Calculated properties

Crystal, Symmetry, Theory, E_f [eV per atom]
La4AuAsSe2, P2/m, r2SCAN+rVV10, -1.77
Y12Ni5Sn, Immm, r2SCAN meta-GGA, -0.36
PtAuZn, Amm2, r2SCAN meta-GGA, -0.34
spinel Y2MgS4, -, r2SCAN meta-GGA, -2.19
C20H17NO8S2, P1, r2SCAN+rVV10, -0.23
Y6InAs2Se3, C2/m, r2SCAN+rVV10, -1.74
Zr3NiPtAuZn3, P-6, r2SCAN meta-GGA, -0.64
LaRh2Sb2, P4/nmm, r2SCAN meta-GGA, -0.94
LaPtSn2, Immm, r2SCAN meta-GGA, -0.95
RhInSn, F-43m, r2SCAN meta-GGA, -0.41
Ba7PdAu4, Cm, r2SCAN meta-GGA, -0.63
Ba4InO, I4_1/a, r2SCAN meta-GGA, -1.08
Pb7PoBr12, R-3, r2SCAN+rVV10, -0.91
Ga2SnSb, I-42d, r2SCAN+rVV10, 0.00
Cs2SrHgF6, Fm-3m, r2SCAN meta-GGA, -2.93
Ba2Zn3Al4Sn, P-4m2, r2SCAN meta-GGA, -0.30
HfPtGa5, P4/mmm, r2SCAN meta-GGA, -0.43
C15H7FO2, P-1, r2SCAN+rVV10, -0.16
RbTlRhCl6, P312, r2SCAN+rVV10, -1.21
C7H17NO2Si, P2_1, r2SCAN+rVV10, -0.35
Sr2AgN, R-3m, r2SCAN+rVV10, -0.50
HgTeCl, C2/m, r2SCAN+rVV10, -0.50
KTlPb2Br6, R3, r2SCAN+rVV10, -1.19
NaSrAs, Pnma, r2SCAN+rVV10, -1.07
SnGeSe2, Pmc2_1, r2SCAN+rVV10, -0.34
Ba3Fe2O7, I4/mmm, r2SCAN+U, -2.32
Pb4Zn2Si3O11(SO4), P21, r2SCAN meta-GGA, -2.08
FePaSi2O8, I-4m2, r2SCAN+U, -2.96
Li4V(BO3)2, Pnnm, r2SCAN+U, -2.46
Ba6PtZn, P-31c, r2SCAN meta-GGA, -0.31
Hf6BSb2, P-62m, r2SCAN meta-GGA, -0.57
YMg2Al, F-43m, r2SCAN meta-GGA, -0.18